DFT results

Formula & Space group & Method & Field gradient Vzz (Pb) [×10²¹ V/m²] & Field gradient's asymmetry (Pb) & Field gradient Vzz (Ce) [×10²¹ V/m²] & Field gradient's asymmetry (Ce) \\
\hline
PbCeI6 & C2/c & r2SCAN+rVV10 & -1.24 & 0.20 & 0.63 & 0.21 \\